| Formula | Space group | System | Theory | Atomic volume [Å3/atom] |
|---|---|---|---|---|
| NiCo₃Si₈ | C2/m | +1% uniaxial strain along [010] | PET-OMAD-S (machine-learned potential) | 12.6 |
| NiFe₅ | Cmmm | - | GGA-PBE | 11.6 |
| ZnMg₂O₃ | P6₃/mmc | - | SevenNet-l3i5 (machine-learned potential) | 11.5 |
| ordered In₀.₂₅Ga₀.₂₅Sc₀.₅N | P3m1 | - | GGA-PBEsol | 13.8 |